Simulation summary

hydroxylated monoclinic HfO2(-111), with 2.3 terminal OH and 2.3 bridging OH per nm², C atom (bonded to 3 H and C; one of 6 alike) of intact adsorbed SiH2(NHtBu)2, coverage 0.76 per nm² by PBEsol ΔSCF on r²SCAN+rVV10 geometries (remark: not checked against measurements) => core-level C 1s binding-energy shift (relative to C bonded to 3 H and C in gaseous SiH2(NHtBu)2) -0.78 eV
gas-phase reaction Nb2Cl10 → 2 NbCl5 by ωB97M-V//PBE0-D3(BJ) (remark: not checked against measurements) => dissociation enthalpy at 298 K 55.2 kJ/mol
Ga2O3 with an amorphous structure, O atom (neighbours Ga at 1.84 Å (which has 4 O), Ga at 1.85 Å (4 O), Ga at 1.88 Å (4 O); 3.72 Å from the defect) at an O vacancy holding one H (charge +1; as H on metal; the missing O was bonded to 3 Ga; nearest metals Ga at 1.7 Å, Ga at 1.9 Å, Ga at 2.1 Å, Ga at 3.3 Å and Ga at 3.4 Å) by HSE06 on r²SCAN geometries (remark: such values missed their lab check; a learned potential made the glass) => quadrupole coupling C_Q of ¹⁷O 6.52 MHz, field-gradient asymmetry η 0.23
gaseous WF2Cl3, name: trichlorodifluorotungsten by binary-encounter-Bethe (BEB) theory on Hartree-Fock orbitals with an ωB97M-V threshold (remark: not checked against measurements; Hartree-Fock's electronic state may differ from DFT's) => peak total electron-impact ionization cross section 13.9 Å², electron energy at the peak of the ionization cross section 83 eV
4H-SiC, Mg at the Si position, 4H polytype, charge -2, on the Si site with 4 C at 1.88 to 1.89 Å, atom: C with 3 Si at 1.81 Å and 1 Mg at 2.08 Å, 2.1 Å from the defect by PBEsol ΔSCF on r²SCAN geometries (remark: such values missed their lab check) => core-level C 1s binding-energy shift (relative to the same site in the perfect crystal) -1.93 eV, core-level C 1s binding-energy shift (relative to the mean over C's sites in the perfect crystal) -1.96 eV
wurtzite GaN with Zn on 12.5% of the cation sites and compensating vacancies on 4.17% of the N sites, stress-free, one quasi-random Ga42Zn6N46 cell by r2SCAN (remark: not checked against measurements) => electromechanical coupling kt² 1.6 %
SrTiO3 (perovskite), (110) film at -0.5% biaxial strain, space group C2/m, pseudocubic axes a ≤ b, single domain at 0 K and fixed strain by LDA (remark: the same calculation in r2SCAN+rVV10 missed its lab check; functionals disagree on whether it's polar; omits the quantum motion that keeps real SrTiO3 non-polar) => permittivity between fields of ±1 MV/cm (normal to the film) 211, polarization induced by 1 MV/cm (normal to the film) 18.55 μC/cm², energy density stored at 1 MV/cm (normal to the film) 6.94 J/cm³
gas-phase dissociative electron attachment e⁻ + GeH(OMe) → Ge(OMe) + H⁻ by CCSD(T)//ωB97X-D3(BJ) (remark: not checked against measurements) => thermochemical threshold energy at 0 K 2.21 eV
Nb(CH3)3Cl2 + AlH3 → NbH(CH3)2Cl2 + AlH2(CH3) (gas-phase ligand exchange) by r²SCAN-D4//ωB97X-D3(BJ) (remark: not checked against measurements) => reaction enthalpy at 298 K -12.9 kJ/mol
gallium aluminum phosphide (GaAl3P4) [P-43m, #215], Bi at the P position, an ordered alloy, with the pure elements as reservoirs by rev-vdW-DF2 with HSE06 band edges (remark: not checked against measurements) => formation energy with Fermi level in mid gap 2.16 eV, most stable charge with Fermi level in mid gap 0.00 e
a-InGaZnO (In:Ga:Zn = 5:1:3), O atom (bonded to 2 In and 1 Ga; 2.54 Å from the defect) at an O vacancy (charge +2; the missing O was bonded to 3 In; nearest metals In at 2.1 Å, In at 2.4 Å, In at 2.5 Å, Ga at 3.1 Å and Zn at 3.5 Å) by r2SCAN (remark: such values missed their lab check; a learned potential made the glass) => quadrupole coupling C_Q of ¹⁷O 3.38 MHz, field-gradient asymmetry η 0.61
monoclinic (P21/c) ZrO2:Ge, 6.25% cation substitution, dopants in successive adjacent cation planes perpendicular to the polar phase's c direction, stress-free, Zr30Ge2O64 cell by HSE06 on r²SCAN+rVV10 geometries (remark: not checked against measurements) => highest filled level relative to the polar Pca21 phase's (aligned at the anions) 0.00 eV, lowest empty level relative to the polar Pca21 phase's (aligned at the anions) -0.31 eV
V_O near the a-SiO2/a-InGaZnO4 interface, model 2, 0.4 Å into the amorphous SiO2 from interface 1 by TASK (remark: one site in one model; includes a wider rearrangement of the stack; the same calculation in HSE06 missed its lab check) => transition level above valence band of amorphous InGaZnO4 (+2/0) 0.81 eV
bare W(110), C atom (in CH3; bonded to 3 H, and to 3 W of the surface; one of 2 alike) of reacted InMe3 (split into CH3In (on W) and 2 × CH3 (on W)), coverage 0.88 per nm² by r²SCAN ΔSCF on r²SCAN+rVV10 geometries (remark: its lab check passed, but had no case like this; other products may be lower) => core-level C 1s binding energy (from the Fermi level, calibrated to one measured line) 284.45 eV
O at an interstitial site in amorphous In-Ga-Zn oxide (In:Ga:Zn = 2:1:3 at. ratio), at a site where it rests at charge 0 as a peroxide ion, with O bonded to Zn at 1.95 Å, Zn at 2.13 Å, In at 2.24 Å, and O bonded to Zn at 2.02 Å, Ga at 2.16 Å, Zn at 2.47 Å by HSE06 (relaxed in HSE06) (remark: a learned potential made the glass; not checked against measurements, and a related check on crystals missed; one site in one model; includes a lasting rearrangement of the glass; a lower form of another sort isn't counted) => effective correlation energy U -1.25 eV
a-InGaZnO4 (low density, 4.75 g/cc), O atom (bonded to 2 In and 1 Ga; 2.76 Å from the defect) at an O vacancy holding one H (charge -1; as H on metal; the missing O was bonded to 2 In and 1 Ga; nearest metals Ga at 1.7 Å, In at 1.9 Å, Ga at 3.3 Å, Zn at 3.6 Å and In at 3.7 Å) by r2SCAN (remark: such values missed their lab check; a learned potential made the glass; it may ionize in a larger cell; metals trap two of the electrons, and in HSE06 such forms are almost never as stable as charge +1) => quadrupole coupling C_Q of ¹⁷O 5.33 MHz, field-gradient asymmetry η 0.36